{"compound": "Ru(0001) slab with H adatoms in threefold fcc sites at full monolayer coverage", "system": "C atom (in CH3O; bonded to 3 H and O) of reacted HCHO (turned into CH3O (with H from the slab, on Ru)), 0.99 nm⁻² coverage", "method": "PBEsol ΔSCF on r2SCAN+rVV10 geometries", "remark": "other products may be lower", "C 1s core-level binding energy (CLBE, Fermi-level reference, aligned to one measured peak) [eV]": 285.95}
{"compound": "SiO2/Si(110) interface", "system": "Si atom (bonded to 1 H at 1.52 Å, 1 O at 1.72 Å and 3 Si at 2.36 to 2.43 Å; bonded to the added H; 0.5 Å into the Si from the interface) at interstitial H (charge -1; 0.1 Å into the Si from the interface) in a stack", "method": "HSE06 ΔSCF", "remark": "atoms' shifts narrowly missed their lab check; one small model of the interface; the frozen core made Si's shifts 12% too large in test molecules", "EB(Si 2p, with defect) − EB(Si 2p, same atom without defect) [eV]": -0.96}
{"compound": "0.25 ML O(fcc)/Ir(111)-(2×2)", "system": "O atom (bonded to H and C, and to Ir of the surface; donating an H bond to O) of intact adsorbed acetylacetone (enol), 0.98 nm⁻² coverage", "method": "RPBE ΔSCF on r2SCAN+rVV10 geometries", "remark": "not checked against measurements; a bond of the surface opens", "core-level O 1s binding-energy shift (relative to O bonded to H and C in gaseous Hacac, after adding the adsorbate-free surface's work function) [eV]": -1.59}
{"compound": "vapor-phase ligand metathesis of Ir(CH2CHCH2)(CO)3 with Si2H6 giving IrH(CO)3 and CH2CHCH2SiH2SiH3", "method": "ωB97X-D3(BJ)", "r(Ir–C) of the reacting bond in the first reactant [Å]": 2.13, "Ir–C Mayer bond order in the first reactant (reacting bond)": 1.79, "first reactant's Hirshfeld charge on iridium [e]": 0.07, "r(Si-H) for the reacting bond of reactant 2 [Å]": 1.49, "Si–H Mayer bond order in the second reactant (reacting bond)": 0.95, "Hirshfeld charge of the reacting Si atom in the second reactant [e]": 0.2}
{"compound": "amorphous HfO2 with 6.7 OH per 100 Å² of surface", "system": "tetrakis(dimethylamido)hafnium adsorbed, A = 1.19 nm² per cell", "method": "ωB97M-V//r2SCAN+rVV10", "remark": "not checked against measurements; includes a rearrangement of the surface; one patch of a glass that a learned potential made", "adsorption energy of the intact molecule, negative when bound [eV]": -2.20}
{"compound": "zinc blende GaN with Mg on 12.5% of the cation sites and Zr on 12.5% of the cation sites", "system": "stress-free, one quasi-random Ga36Mg6Zr6N48 cell", "method": "HSE06 on r2SCAN+rVV10 geometries", "remark": "not checked against measurements", "VBO vs. wurtzite phase, anion-site alignment [eV]": -0.21, "LUMO level relative to the wurtzite phase's LUMO, aligned at the anions [eV]": -0.11}
{"compound": "amorphous SiO2 with 4.1 OH per 100 Å² of surface", "system": "reaction O-H* + Hf(MeCp)2Me(OMe) → O-Hf(MeCp)2Me* + MeOH (Hf(MeCp)2Me(OMe) = methoxo(methyl)bis(methylcyclopentadienyl)hafnium) at a full inhibitor layer of bis(dimethylamino)dimethylsilane (bound by SiMe2(NMe2)2 + H* → SiC4H12N* + C2H7N; 2.1 per nm²), less one molecule per cell,, 1.45 nm² supercell, gas pressure 10 Pa", "method": "transition-state theory on r2SCAN+rVV10", "remark": "not checked against measurements; one patch of a glass that a learned potential made; the reference layer relaxed to a lower form; the slab has a lower form; with estimated vibrations", "log10 of the net turnover frequency in s⁻¹ at 150 °C, neglecting competing reactions": -2.2, "log10 of the net turnover frequency in s⁻¹ at 250 °C, neglecting competing reactions": -2.5, "log10 of the net turnover frequency in s⁻¹ at 350 °C, neglecting competing reactions": -2.7}
{"compound": "hexagonal CdS (cadmium(II) sulfide)", "space_group": "#186", "system": "γ-line for a rigid shift of 1/3[-12-10] on the (10-10) plane, slip between atomic layers 2.42 Å apart, 3% tension along the plane normal, energies as enthalpies at fixed normal stress", "method": "PBEsol on r2SCAN geometries", "remark": "not checked against measurements", "unstable stacking-fault energy, relaxed only along the normal [mJ/m²]": 566}
{"compound": "gas-phase reaction Ni(dmap)2 → Ni(dmap) + dmap", "system": "dmap: 1-dimethylamino-2-propoxo", "method": "a collision-limit estimate on CCSD(T)//PBE0-D3(BJ)", "remark": "not checked against measurements; a ground state's spin is unsure; the program warned about an electronic state", "upper limit of log10 k∞ (k∞ in s⁻¹) at 200 °C": -31.2, "upper limit of log10 k∞ (k∞ in s⁻¹) at 300 °C": -21.8, "upper limit of log10 k∞ (k∞ in s⁻¹) at 400 °C": -15.2}
{"compound": "atomic O adsorbed on bare 4H-SiC(11-20)", "system": "adsorbate density 0.93 nm^-2", "method": "r2SCAN+rVV10", "remark": "a bond of the surface opens", "shortest adsorbate–surface O–Si distance [Å]": 1.74}
{"compound": "zinc-blende AlAs", "space_group": "F-43m", "system": "interstitial H, charge -1, no free-carrier scattering", "method": "r2SCAN + T-matrix and Boltzmann transport", "remark": "this method missed its lab check on dopants that give free carriers; the defect's scattering is probably a little low", "number density of defects degrading the 300 K lattice thermal conductivity by 10% [cm⁻³]": 5.1e+18, "number density of defects degrading the 300 K lattice thermal conductivity by 50% [cm⁻³]": 7.1e+19}
{"compound": "a-InGaZnO4", "system": "Ga atom (neighbours O at 1.86, 1.89, 1.92, 1.93 and 2.00 Å; nearest metal In at 2.94 Å), defect-free quenched configuration #7", "method": "r²SCAN", "remark": "not checked against measurements; a learned potential made the glass", "initial-state ΔBE(Ga 1s) vs. the Ga mean in the defect-free film [eV]": -0.25}
{"compound": "bare W(110) slab", "system": "reaction MoOCl4 → MoOCl3* + Cl* at a full inhibitor layer of butanethiol (bound by BuSH → C4H9* + S* + ½ H2; 2.7 per nm²), A = 1.48 nm² per cell", "method": "optB88-vdW//r2SCAN+rVV10", "remark": "not checked against measurements; the inhibitors move aside, over an unknown barrier", "energy of the adsorbed products relative to the separated reactants [eV]": -3.03}
{"compound": "amorphous mixed oxide of indium, gallium and zinc in the atomic proportions 5:1:3", "system": "In atom (bonded to 5 O; 3.69 Å from the defect) at an O vacancy (charge +2; the missing O was bonded to 3 In and 1 Zn; nearest metals In at 2.3 Å, In at 2.3 Å, Zn at 2.6 Å, In at 2.6 Å and In at 3.7 Å)", "method": "r²SCAN", "remark": "not checked against measurements; a learned potential made the glass; without the cell's charged background, about 0.2 eV higher per unit of positive charge; with the core hole its sign may differ", "initial-state ΔBE(In 1s) vs. the In mean in the defect-free film [eV]": -0.13, "ΔEB(In 1s, initial state) with respect to the same site in the defect-free cell [eV]": 0.20}
{"compound": "clean vicinal Si(001)-2×1 with rebonded SB steps", "system": "reaction SiH2Cl2(g) → SiHCl2* + H* (dissociative adsorption) at two neighbouring rebonded atoms at a step's foot (bare Si and bare Si), A = 4.73 nm² per surface cell", "method": "transition-state theory on r2SCAN+rVV10", "remark": "this method missed its lab check on barriers; the steps were kept buckled, though a level form with spins is lower in some methods", "log10 of the rate in s⁻¹ per unoccupied site for gas-phase reactant at 1 Torr crossing the barrier at 400 °C": 4.0, "log10 of the rate in s⁻¹ per unoccupied site for gas-phase reactant at 1 Torr crossing the barrier at 600 °C": 3.4, "log10 of the rate in s⁻¹ per unoccupied site for gas-phase reactant at 1 Torr crossing the barrier at 800 °C": 3.1, "log10 of the rate in s⁻¹ per unoccupied site for gas-phase reactant at 1 Torr crossing the barrier at 1000 °C": 3.0, "base-10 logarithm of the rate constant (s⁻¹) at 400 °C, with the adsorbed state as the initial state": 10.7, "base-10 logarithm of the rate constant (s⁻¹) at 600 °C, with the adsorbed state as the initial state": 11.0}
{"compound": "beta-Si3N4", "space_group": "P63/m", "system": "C on Si's site next to a vacancy of N, charge -1, on the N site with 3 Si at 1.73 to 1.74 Å, atom: Si with 3 N at 1.78 to 1.79 Å and 1 Si at 2.48 Å, 1.5 Å from the defect", "method": "r2SCAN ΔSCF", "remark": "such values missed their lab check; the frozen core may make Si's shifts 10 to 20% too large", "change in silicon 2p binding energy from its perfect-crystal value [eV]": -1.12, "initial-state component of the silicon 2p XPS chemical shift, referenced to the defect-free host [eV]": -0.60, "final-state relaxation contribution to the Si 2p BE shift from the perfect-lattice value [eV]": -0.52}